Calculated properties

[PBEsol] Ga2O2Se (I4/mmm): density of states within about 0.2 eV of the Fermi level = 0.201 states/eV per atom
[LDA] SrNi2As2 (I4/mmm), +2.4% biaxial strain in the (001) plane: density of states within about 0.2 eV of the Fermi level = 0.558 states/eV per atom
[PBEsol] WSi2 (Immm), on the lattice of TiSi2: density of states within about 0.2 eV of the Fermi level = 0.310 states/eV per atom, mean Fermi velocity = 5.894 10⁵ m/s
[PW91] AgCo2 (P-3m1), on the lattice of RhCo2: density of states within about 0.2 eV of the Fermi level = 0.685 states/eV per atom, mean Fermi velocity = 4.139 10⁵ m/s, spin polarisation near the Fermi level = -55.18 %, largest spin moment on one atom = 1.696 μB
[r2SCAN] Sr2TiNbSe6 (P4/mmm) (remark: doubtful): density of states within about 0.2 eV of the Fermi level = 0.278 states/eV per atom
[LDA] L12 Fe3Ni: density of states within about 0.2 eV of the Fermi level = 1.615 states/eV per atom, mean Fermi velocity = 2.380 10⁵ m/s, spin polarisation near the Fermi level = 31.33 %, largest spin moment on one atom = 1.614 μB
[PBE+SOC] CsCl-type CaPd (Pm-3m): density of states within about 0.2 eV of the Fermi level = 0.388 states/eV per atom
[PBEsol] MoRu (P-6m2), at 5 GPa: density of states within about 0.2 eV of the Fermi level = 0.876 states/eV per atom, mean Fermi velocity = 5.207 10⁵ m/s
[LDA] WMoN2 (P-3m1): density of states within about 0.2 eV of the Fermi level = 0.431 states/eV per atom, mean Fermi velocity = 7.460 10⁵ m/s
[PBEsol] NiP (P63/mmc): density of states within about 0.2 eV of the Fermi level = 0.416 states/eV per atom, mean Fermi velocity = 5.918 10⁵ m/s
[PBEsol] MnPTe3, free-standing 2D crystal, -3% biaxial strain in its plane: density of states within about 0.2 eV of the Fermi level = 0.695 states/eV per atom, spin polarisation near the Fermi level = -42.36 %, largest spin moment on one atom = 1.751 μB
[TPSS] NbMoS4 (P-6m2): density of states within about 0.2 eV of the Fermi level = 0.423 states/eV per atom